DFT results

DSH gives Ba5Sb4 [P21/c] a calculated widest gap near the Fermi level of 0.953 eV and a calculated gap between filled and empty levels of 0.953 eV.